First-principles data

r²SCAN predicts that an In atom (with a share of the trapped electrons; neighbours O at 2.18, 2.25, 2.25 and 2.26 Å; nearest metal In at 3.08 Å; 1.91 Å from the defect) at an O vacancy with one H 3.8 Å away (charge -1; as H on metal; the missing O was bonded to 3 In; the metals nearest to the vacant site are In at 1.8 Å, In at 1.9 Å, In at 2.2 Å, In at 3.5 Å and In at 3.5 Å) in a-In₂O₃ (remark: a learned potential made the glass; it may ionize in a larger cell; metals trap two of the electrons, and in HSE06 such forms are almost never as stable as charge +1) has a change in atomic-sphere s occupancy Δn_s (same atom, with the defect minus without) of 0.17.
rev-vdW-DF2 gives HfH(cyclo[CCHCHCHCH])Cp adsorbed on Hf/N-terminated HfN(100) a Hf-H bond length of the adsorbed species of 1.94 Å.
LAK with a full core hole on r2SCAN geometries predicts that an O atom (neighbours Ga at 2.00 Å (which has 6 O), Zn at 2.02 Å (4 O), In at 2.19 Å (5 O), In at 2.35 Å (5 O)) in a-InGaZnO (In:Ga:Zn = 3:2:1) (pristine structure from quench run 2, 1 eV line broadening, absolute energy scale set by the measured peak of ZnO) (remark: not checked against measurements; a learned potential made the glass) has a peak absorption cross section at the oxygen K edge (1st peak out of 3) of 0.56 Mb, an O K-edge absorption cross section at the 2nd of 3 peaks of 0.78 Mb and a maximum cross-section of the 3rd of 3 peaks in the O K-edge absorption spectrum of 0.94 Mb.
r2SCAN molecular dynamics predicts that a recoiling In atom in InP (F-43m) (bonded to 4 P, 144-atom cell at 0 K, kicked along [0.34 0.92 -1], 49° from pointing at a bonded neighbour, on a line that passes 1.0 Å from the In atom 4.0 Å ahead) (remark: not checked against measurements) has a displacement threshold T_d for residual damage of any type of 13.7 eV and a TDE for Frenkel pair production (PKA or any other atom) of 13.7 eV.
harmonic transition-state theory on r2SCAN+rVV10//rev-vdW-DF2 predicts that the reaction Rh(CH2CHCH2)(CO)2* → Rh(CH2CHCH2)(CO)* + CO* on Si-terminated MnP-type RhSi(011) (axes b < a < c) precovered with 7.6 Cl per nm² (1.58 nm² of surface per periodic cell) (remark: the same calculation in rev-vdW-DF2 missed its lab check on clean surfaces' barriers; the layer rearranges into a higher form than its reference, and a lower one may exist; may be too fast, as any rise to the separated fragments isn't counted) has a decadic logarithm of the forward rate coefficient in s⁻¹ at 200 °C of 12.2, a decadic logarithm of the forward rate coefficient in s⁻¹ at 300 °C of 12.6, a decadic logarithm of the forward rate coefficient in s⁻¹ at 400 °C of 12.8 and a log10 of the reactive sticking coefficient at 300 °C, neglecting site blocking by the layer of 0.0.
DD-r2SCAN gives C on O's site next to a vacancy of O in beta-Ga2O3 (C2/m) (on the O site with 4 Ga neighbours at a mean 2.01 Å and the O site with 3 Ga neighbours at a mean 1.87 Å, net spin 1 μB at charge -1 and 0 μB at charge -2, in a metastable form at charge -1) (remark: one charge is never the lowest (negative U)) a configuration-coordinate difference ΔQ between the q = -1 and q = -2 equilibrium geometries of 2.43 amu^½ Å and a largest atomic displacement between the -1 and -2 charge states of 0.17 Å.
HISS predicts that a C monovacancy adjacent to a vanadium-for-Si substitution in 4H-carborundum (P6₃mc) (on h-site C and h-site Si, spin moment 1 μB for charge +2 and 2 μB for charge +1, metastable state at charge +2) (remark: such values missed their lab check) has a vertical emission energy for radiative capture of an electron by the defect in charge state +2 of 3.05 eV and a vertical excitation energy from the VBM to the defect level, initial charge state +2 of 0.63 eV.
r2SCAN+rVV10 predicts that a Cl atom (bonded to Ti, and to Ti of the surface; one of 3 alike) of intact adsorbed TiCl4 on bare (101) surface of anatase TiO₂ (adsorbed at an areal density of 0.86/nm²) has a chlorine–titanium bond length of 2.55 Å, a d(Cl–Ti_surf) of 2.41 Å and a z − z(top heavy atom of the adsorbate-free surface) of 1.6 Å.
HSE06 gives a Si vacancy near the interface of nitridated SiO₂ with the polar faces of 4H-SiC (6.4 Å into the 4H-SiC from interface 2, the C face, (000-1), of 4H-SiC against nitrided SiO2, at a site bonded to 4 C) (remark: one site in one model; this method missed its lab check) a Fermi contact term of the C1̄3 hyperfine interaction on the highest-spin-density atom, charge state -2 of 62.6 MHz.
ωB97M-V//r2SCAN+rVV10 predicts that the ligand transfer F* + SiHCl(CH3)2 → H* + SiFCl(CH3)2, which hands H to a top Hf atom (originally bonded to 5 F and 3 O) on fluorinated m-HfO₂(1̄11) with 18.3 F/nm² (simulation cell with a 1.31 nm² cross-section parallel to the surface) (remark: r2SCAN+rVV10 missed its lab check on barriers; the product has a lower form; the starting site has a lower form; the surface is metastable, as it has a lower form) has an effective barrier including desorption, defined as the largest rise from any state to a later state of 1.38 eV.
RPBE on rescaled PBEsol geometries gives the step along [1-11] on the (110) surface of tungsten silicide (C11b structure, unreconstructed single-layer step from the (4 3 1̄) vicinal with 13.7 Å terraces, PBEsol lowest-energy edge termination at midway chemical potentials, least-coordinated atom Si (5 neighbours), stoichiometric) (remark: the same calculation in r2SCAN+rVV10 missed its lab check) a ledge formation energy per edge repeat unit of 288 meV and a ledge energy per unit length of 63.0 meV/Å.
HSE06 on r2SCAN+rVV10 geometries gives sodium-doped Hf₀.₅Zr₀.₅O₂, monoclinic P21/c polymorph, 6.25% cation-site substitution, 4.69% of O sites vacant as compensation (fully relaxed Hf₁₅Zr₁₅Na₂O₆₁ supercell, one special quasi-random structure) (remark: not checked against measurements) an energy difference from the polar Pca2_1 phase, E − E(Pca2_1) of -67.2 meV per formula unit.
B3LYP-D4/C-PCM predicts that aqueous Ge-O scission with HF₂⁻ as the etching species (Ge(SiH₃)₃-OH cluster for SiGe) (with 3 extra explicit water molecules and 1 M etchant, via an associative route) (remark: this method missed its lab check) has a Gibbs free energy increase at 25 °C between the two points that define the ωB97M-V barrier of 48.1 kJ mol⁻¹.
rev-vdW-DF2 gives the reaction 1/2 [RhCl(CO)2]2(g) + 1/2 HCOOH(g) → Rh(s) + 1/2 CO2(g) + 2 CO(g) + HCl(g) (remark: this method missed its lab check, putting depositions too far uphill) a Δ_rG at 200 °C, p_i = 1 bar for every gas of -0.15 eV and a Δ_rG at 300 °C, p_i = 1 bar for every gas of -0.49 eV.
HSE06 gives an O vacancy near the interface of SiO2 on GaN(1-100) (0.7 Å into the amorphous SiO2 from interface 1, total charge +2, reaction: H in the O vacancy + H on a nearby anion → the vacancy + H2) (remark: one path at one site in one model; the H2 is bound to the site; not checked against measurements) an E_a,fwd of 0.46 eV, a barrier height for the reverse reaction of 0.62 eV and a total-energy change from initial to final state of -0.16 eV.
r2SCAN+rVV10 gives a free-standing (111) film of 5 cation layers cut from cubic (fluorite, Fm-3m) CeO2 (with 1 × (O replaced by 2 Cl) on each face per 51 Å² cell) (remark: not checked against measurements) a cation interlayer distance d_1,2, counted from the surface and averaged over the two sides of the slab of 3.120 Å and a cation interlayer distance d_2,3, counted from the surface and averaged over the two sides of the slab of 3.135 Å.